Calculated properties

r²SCAN+rVV10 predicts that Hf2TcIn (space group Fm-3m) has a ρ of 12.43 g/cc, a formation energy with respect to competing phases of 183 meV per atom, a cohesive energy of the solid of 5.95 eV atom⁻¹ and a total DOS at the Fermi energy of 0.43 per eV per atom.
r²SCAN gives the (10-11) face of Ba3Ta2O8 (space group R-3m) (remark: about 1.9 eV more on a face of like energy) an electron affinity at the semilocal level of -0.16 eV and a VBM depth below vacuum (semi-local functional) of 5.06 eV.
PBE0 predicts that Sr2Hf7O16 (space group R-3) (remark: without LO-TO splitting) has a highest optical phonon frequency at Γ of 795 cm-1.
r²SCAN predicts that A-site-ordered perovskite SmCu3Fe4O12 (remark: 4f moments left out) has a magnetic moment of 0.70 μ_B/atom.
r²SCAN gives WC-type NbN (space group P-6m2) (face: (0 0 1)) a (001) surface energy (lowest-energy termination) of 3.43 J m-2 and a work function of the most stable (001) termination of 5.49 eV.
r²SCAN predicts that Nd5AgTe4 (space group I4/m) has a modulus of rigidity of 29 GPa and a modulus of elasticity of 75 GPa.
PBEsol, for its lowest face predicts that Nb5Se8 (space group C2/m) has an E_surf of 0.07 J m-2 and an electron work function of 5.50 eV.
r²SCAN predicts that the (010) face of Cu2CdGeTe4 (space group Pmn21) (remark: on (010), C next to Cu, H to Cu and Te) has a r2SCAN final-state (FS) energy of CH4 split into neighbouring adsorbates of 2.26 eV.
r²SCAN predicts that Tm2Cu2Pb (space group Cmmm) has a ρ of 10.72 g/cc, a formation energy with respect to competing phases of 12 meV per atom and a total DOS at the Fermi energy of 0.62 per eV per atom.
r²SCAN+U gives Zr7WMo8O32 (space group I-42m) a ρ of 6.94 g/cc and a formation energy with respect to competing phases of 49 meV per atom.
r²SCAN predicts that Sc2Ni3Ru (space group P63/mmc) has a square root of the Fermi-surface average of v_F² of 2.26 10⁵ m/s, a ħω_p,a of 3.35 eV, a Drude plasma frequency for E ∥ b of 3.35 eV and a Drude plasma frequency for E ∥ c of 2.83 eV.
HSE predicts that InGeSe3 (space group P-31m) has a calculated bandgap energy of 1.21 eV.
r²SCAN gives ordered CdSe0.5S0.5 (space group I-42d) an average volume per atom of 27.0 Å3/atom.
r²SCANh predicts that Zn8Ta7O24(AsO4) (space group Cm) has a calculated electronic band gap Eg with SOC included of 5.00 eV, a ρ of 6.61 g/cc and a formation energy with respect to competing phases of 93 meV per atom.
HSE gives Sr10O(PO4)6 (space group P3) a calculated minimum vertical gap between the valence and conduction bands of 4.29 eV, a ρ of 4.01 g/cc and a formation energy with respect to competing phases of -5 meV per atom.
r²SCAN+rVV10 gives the (010) face of HfNb2C2 (space group Immm) an electron work function of 3.87 eV.